vdW-DF3-opt2 run on orthorhombic Au3Pd4Ho in Pmmm finished: ΔEf = -0.54 eV/atom
r²SCAN run on orthorhombic Co3CaO5 in Cmcm finished: ΔEf = -1.67 eV/atom
r²SCAN run on NaFe2Pd6 in C2/m finished: ΔEf = -0.09 eV/atom
r²SCAN run on tetragonal Ni2YGe3 in I4/mmm finished: ΔEf = -0.59 eV/atom
r²SCAN run on orthorhombic NbAuTl2O4 in Amm2 finished: ΔEf = -1.60 eV/atom
r2SCAN+U run on NaFeF4 in I41/a finished: ΔEf = -2.73 eV/atom
PBE run on Hf2SnS6 in P-31m finished: ΔEf = -1.12 eV/atom
r2SCAN+U run on orthorhombic AlNiKF6 in Imma finished: ΔEf = -3.21 eV/atom
PBE run on orthorhombic Sr3BrClF4 in Cmmm finished: ΔEf = -3.41 eV/atom
r2SCAN+U run on FeVO3 in Cmcm finished: ΔEf = -2.08 eV/atom
PBE run on B2O3-I finished: ΔEf = -2.37 eV/atom [experiment: formation enthalpy = -1273.5 kJ/mol (hexagonal, 298 K)]
r²SCAN run on triclinic Os2TiZnSr4O12 in P-1 finished: ΔEf = -2.48 eV/atom
r2SCANh run on MgWN2 in P63/mmc finished: ΔEf = -1.07 eV/atom
r2SCAN+U run on Ca4Fe2Ti2O11 in Cc finished: ΔEf = -2.97 eV/atom
r²SCAN run on tetragonal Al8Fe4Zr in I4/mmm, non-spin-polarized finished: ΔEf = -0.23 eV/atom
HSEsol run on Li3TaSe4 in I-42m finished: ΔEf = -1.10 eV/atom
r²SCAN run on cubic ZnAgLaLi in F-43m finished: ΔEf = -0.18 eV/atom
r²SCAN run on cubic WTaBa2O6 in Fm-3m finished: ΔEf = -2.89 eV/atom
PBE run on orthorhombic CoReTa in Imma finished: ΔEf = -0.19 eV/atom
r²SCAN run on rhombohedral Ta4UN5 in R-3m finished: ΔEf = -1.29 eV/atom
r2SCAN+rVV10 run on cubic CaLiH3 in Pm-3m finished: ΔEf = -0.58 eV/atom
PBE run on rutile FeF2 in P42/mnm finished: ΔEf = -1.90 eV/atom [experiment: formation enthalpy = -706 kJ/mol (298 K)]
r²SCAN run on Lu4BiO4I in Cmmm finished: ΔEf = -2.95 eV/atom
r²SCAN run on hexagonal BaCO3 in P63mc finished: ΔEf = -2.43 eV/atom [experiment: BaCO3 (witherite, Pnma): formation enthalpy = -291.3 kcal/mol (single crystal, 298 K)]
r²SCAN run on hexagonal Be3SrO4 in P-62c finished: ΔEf = -2.99 eV/atom
r2SCAN+D4 run on triclinic ordered PBr3.5Cl5.5 in P1 finished: ΔEf = -0.48 eV/atom
r²SCAN run on Cs2Sc2Sn3O10 in C2/m finished: ΔEf = -2.41 eV/atom
r2SCAN+U run on cubic TaCoSr2O6 in Fm-3m finished: ΔEf = -2.87 eV/atom
r2SCAN+rVV10 run on trigonal Hg3AsTeBr in P3 finished: ΔEf = -0.18 eV/atom
r2SCAN+rVV10 run on rhombohedral NeTl2Ca3O4 in R-3m finished: ΔEf = -2.17 eV/atom
r²SCAN run on LaRh in Cmcm finished: ΔEf = -0.77 eV/atom [experiment: formation enthalpy = -113 kJ/mol (298 K, high temperature calorimetry)]
r2SCAN+U run on orthorhombic PbCrO4B in Pnma finished: ΔEf = -2.25 eV/atom